Calculated properties

Si(111), each top Si atom capped by one Cl, after adsorption of 5.2 Cl nm⁻², reaction Cl(g) → Cl(surface), 1.15 nm² cell
functional: HSE06//r2SCAN+rVV10
remark: r2SCAN+rVV10 missed its lab check on metals; a rebuilt layer, which a real surface needn't reach
mean differential reaction energy over the range from zero to this coverage: -2.20 eV